vdW-DF2 gives the (11-20) face of K3Na3Bi2 (space group P3m1) (14.1 Å slab) (remark: doubtful: it includes the strain energy of another functional's geometry) a surface energy of 0.28 J/m2.

r2SCAN meta-GGA gives the (0001) surface of La2Pd6Zn (space group P-3m1) (11.7 Å film) a surface energy of 1.01 J/m2.

vdW-DF2 gives the (100) surface of MnAuZn2 (space group I-4m2) (6.0 Å film) (remark: doubtful: it includes the strain energy of another functional's geometry) a surface energy of 1.04 J/m2.

r2SCAN meta-GGA gives the (010) surface of Sr2LuBiO6 (space group P21/c) (8.9 Å film) a surface energy of 1.29 J/m2.

DFT (PBEsol) predicts that the (110) face of Nb5Ir4Pd (space group P4/mmm) (4.0 Å slab) has a surface energy of 2.79 J/m2.

DFT (PBEsol) predicts that the (110) surface of La5SnTe4 (space group I4/m) (14.4 Å film) has a surface energy of 0.67 J/m2.

r2SCAN meta-GGA gives the (100) surface of ScAl2Si (space group I-4m2) (3.9 Å film) a surface energy of 1.27 J/m2.

DFT (PBEsol) predicts that the (11-20) surface of Sc2InSe (space group P63/mmc) (3.6 Å film) has a surface energy of 1.05 J/m2.

DFT (PBEsol) predicts that the (100) face of NaAuSe2 (space group P21/c) (13.6 Å slab) has a surface energy of 0.27 J/m2.

r2SCAN-L predicts that the (100) face of PtSn2 (space group P21/c) (12.1 Å slab) (remark: doubtful: it includes the strain energy of another functional's geometry) has a surface energy of 0.81 J/m2.

DFT (PBEsol) predicts that the (10-11) face of RuNi2Cu2 (space group R-3m) (4.4 Å slab) has a surface energy of 2.48 J/m2.

MS0 predicts that the (11-20) face of IrRh2Pt (space group R-3m) (6.8 Å slab) (remark: doubtful: it includes the strain energy of another functional's geometry) has a surface energy of 2.76 J/m2.

DFT (PBEsol) predicts that the (101) surface of Rh3Si (space group I4/mcm) (4.3 Å film) has a surface energy of 2.32 J/m2.

r2SCAN meta-GGA gives the (010) face of Li2TiO3 (lithium metatitanate) (space group C2/c) (12.8 Å slab) a surface energy of 2.29 J/m2.

DFT (PBEsol) gives the (11-20) face of Rb2LiRhBr6 (space group P-3m1) (7.3 Å slab) a surface energy of 0.14 J/m2.

r2SCAN+D3(BJ)-ATM predicts that the (100) surface of ScCuB (space group Cmcm) (5.1 Å film) has a surface energy of 2.57 J/m2.

HSE06 hybrid DFT gives the (001) face of Al5Se8 (space group F-43m) (5.2 Å slab) (remark: doubtful: it includes the strain energy of another functional's geometry) a surface energy of 0.06 J/m2.

BLYP predicts that the (110) face of NbV5W4 (space group P4/mmm) (8.6 Å slab) (remark: doubtful: it includes the strain energy of another functional's geometry) has a surface energy of 2.20 J/m2.

HSE06 hybrid DFT gives the (100) face of MgTe (magnesium telluride) (space group P42/mnm) (3.9 Å slab) a surface energy of 0.24 J/m2.

HISS predicts that the (100) face of HfNi8 (space group I4/mmm) (7.6 Å slab) (remark: doubtful: it includes the strain energy of another functional's geometry) has a surface energy of 1.50 J/m2.

PET-OMAD-S (machine-learned potential) predicts that the (110) surface of La4YSe5 (space group I4/mmm) (6.0 Å film) has a surface energy of 0.48 J/m2.

WC predicts that the (001) face of VO (vanadium monoxide) (space group P4/nmm) (17.9 Å slab) (remark: doubtful: it includes the strain energy of another functional's geometry) has a surface energy of 0.06 J/m2.

mBEEF gives the (100) face of Ti2RuB2 (space group P4/mbm) (11.6 Å slab) (remark: doubtful: it includes the strain energy of another functional's geometry) a surface energy of 3.64 J/m2.

PET-OMat-S (machine-learned potential) gives the (010) surface of YB2C (space group Pbam) (6.8 Å film) a surface energy of 2.12 J/m2.